Simulation summary

InZnCdOF5 [P21/c]
functional: r2SCAN+rVV10
elastic shear modulus: 25 GPa
Young modulus: 66 GPa

RhVO4 [P21212]
functional: r2SCAN+U
ΔHf: -1.73 eV/atom

Pa2CBi [R-3m]
functional: r2SCAN
D_calc: 13.08 g/cm3
decomposition energy ΔEd (compound minus competing phases): 42 meV per atom
cohesive energy of the solid: 6.06 eV/atom
density of states at the Fermi level: 1.22 per eV per atom

zirconium(IV) telluride (ZrTe2) [R-3m], (0001)-oriented surface
functional: r2SCAN+D4
work function φ: 5.01 eV